Calculations on platinum diffusion along the CSL heterointerface of Cu(111) and Ta-terminated TaN(0001) in the WC structure (commensurate 4:3 interface supercell, rotated 30°, TaN strained -0.6%/-0.6%) with RPBE (remark: the same calculation in r2SCAN missed its lab check; an idealized interface) yield a segregation energy from the energetically most favorable site in bulk copper (negative if exothermic) of -0.44 eV.

Calculations on N solute at the Σ13(510)[001] symmetric tilt grain boundary of fcc Cu (GB solute coverage = 1.02 atoms nm⁻²) with RPBE (remark: the same calculation in r2SCAN missed its lab check) yield a most negative segregation energy among the sites, from the most stable site in bulk Cu (negative = attractive) of -0.84 eV.